Simulation summary

At the r²SCAN+rVV10 level, the band of the O-O stretch of OH bonded to Hf and O (one mode per cell) at the reacting site after the step O-HfCl3* + H2O2 → O-HfCl2(OOH)* + HCl (earlier: HfCl4 binds at O-H and loses Cl as HCl) on α-cristobalite SiO2(101) with 4.9 single silanols per nm² (1.6 nm² cell) (remark: such values missed their lab check in r2SCAN+rVV10; the product may have lower forms) shows a band position (harmonic approximation) of 886 cm⁻¹ and a harmonic frequency with H replaced by D of 885 cm⁻¹.